Calculated properties

Within DFT-r2SCAN, Pd$_5$Pt$_7$ (C2/m, No. 12) is found to have a ⟨V$_{Bader}$⟩(Pd) of 14.1 Å3 and a ⟨V$_{Bader}$⟩(Pt) of 16.0 Å3.

Within r2SCAN+rVV10, K$_4$Ac$_3$NpTe$_8$ (R$\bar{3}$m, No. 166) is found to have a ⟨V$_{Bader}$⟩(K) of 22.8 Å3, a ⟨V$_{Bader}$⟩(Ac) of 27.6 Å3, a ⟨V$_{Bader}$⟩(Np) of 24.9 Å3 and a ⟨V$_{Bader}$⟩(Te) of 54.7 Å3.

Within DFT-r2SCAN, SrPt$_3$Au$_2$ (P6/mmm, No. 191) is found to have a ⟨V$_{Bader}$⟩(Sr) of 17.6 Å3, a ⟨V$_{Bader}$⟩(Pt) of 20.6 Å3 and a ⟨V$_{Bader}$⟩(Au) of 19.2 Å3.

Ti$_2$PdIn (P2$_1$/m, No. 11) was studied in DFT-r2SCAN, where its ⟨V$_{Bader}$⟩(Ti) equals 12.6 Å3, its ⟨V$_{Bader}$⟩(Pd) equals 22.5 Å3 and its ⟨V$_{Bader}$⟩(In) equals 21.6 Å3.